Computed values

r2SCAN predicts that Pd at the Hf position in monoclinic hafnium oxide (P21/c, no. 14) (N↑ − N↓ equivalent to 1 μB at q = -3 and 0 μB at q = -4) (remark: it has rearranged away from the named sites; a lower electronic state was found; one vibration describes it poorly; such barriers missed their lab check, and real ones can be far lower) has a classical electron-capture energy barrier from the crossing of the configuration-coordinate curves, initial charge -3 of 0.72 eV and a Marcus-theory energy barrier to electron capture, initial charge -3 of 0.16 eV.
DD-r2SCAN gives Ge on Si's site next to interstitial H in diamond cubic Si (Fd-3m) (net spin 1 μB at charge 0 and 0 μB at charge -1, in a metastable form at charge 0) (remark: one charge is never the lowest (negative U); from an extrapolated curve; such barriers missed their lab check, and real ones can be far lower) a classical electron-capture energy barrier from the crossing of the configuration-coordinate curves, initial charge 0 of 0.79 eV and an E_b,p (classical, CC diagram, q = -1 before capture) of 0.25 eV.
HSE06 gives P at the Si position in α-quartz silica (N↑ − N↓ equivalent to 1 μB at q = 0 and 0 μB at q = -1, higher-lying local minimum at q = -1) (remark: one charge is never the lowest (negative U); from an extrapolated curve; such barriers missed their lab check, and real ones can be far lower) a classical electron-capture energy barrier from the crossing of the configuration-coordinate curves, initial charge 0 of 0.00 eV.
r2SCAN predicts that interstitial Au in β-Si3N4 (P63/m) (net spin 0 μB at charge +1 and 1 μB at charge 0) (remark: such barriers missed their lab check, and real ones can be far lower) has a classical electron-capture energy barrier from the crossing of the configuration-coordinate curves, initial charge +1 of 0.64 eV, a Marcus-theory energy barrier to electron capture, initial charge +1 of 0.66 eV, an E_b,p (classical, CC diagram, q = 0 before capture) of 0.96 eV and a Marcus-theory energy barrier to hole capture, initial charge 0 of 0.69 eV.
r2SCAN gives Ir at the Ga position in IGZO (P2/m, no. 10) (ordered cation arrangement, net magnetization 1 μB (q = +3), 0 μB (q = +2)) (remark: one charge would lose its carrier to a band; such barriers missed their lab check, and real ones can be far lower) a classical electron-capture energy barrier from the crossing of the configuration-coordinate curves, initial charge +3 of 0.80 eV and an E_b,p (classical, CC diagram, q = +2 before capture) of 0.46 eV.
HSE06 predicts that N on C's site next to interstitial H in 4H-SiC (P63mc) (on the quasi-cubic site of C, net spin 1 μB at charge +1 and 0 μB at charge 0) (remark: one charge is never the lowest (negative U); such barriers missed their lab check, and real ones can be far lower) has a classical electron-capture energy barrier from the crossing of the configuration-coordinate curves, initial charge +1 of 1.23 eV, a Marcus-theory energy barrier to electron capture, initial charge +1 of 1.16 eV, an E_b,p (classical, CC diagram, q = 0 before capture) of 0.02 eV and a Marcus-theory energy barrier to hole capture, initial charge 0 of 0.03 eV.
HSE06 gives Tc on Ga's site in wurtzite GaN (P63mc) (net spin 2 μB at charge +2 and 1 μB at charge +1) (remark: from an extrapolated curve; such barriers missed their lab check, and real ones can be far lower) a classical electron-capture energy barrier from the crossing of the configuration-coordinate curves, initial charge +2 of 0.72 eV.
r2SCAN gives Cr at the Ga position in β-gallium oxide (C2/m, no. 12) (Ga site with 4 O ligands, mean bond length 1.84 Å, net spin moment 0 μB when the charge is +3 and 1 μB when it is +2) (remark: a lower electronic state was found; one charge would lose its carrier to a band; from an extrapolated curve; such barriers missed their lab check, and real ones can be far lower) a classical electron-capture energy barrier from the crossing of the configuration-coordinate curves, initial charge +3 of 1.05 eV.